| formula | symmetry | method | remark | enthalpy of mixing ΔH_mix from the I-42d end members RbVN2 and CsVN2 [meV/atom] |
|---|---|---|---|---|
| CsRbV2N4 | F-43m | HSE | doubtful: it includes the strain energy of another functional's geometry | -1.063 |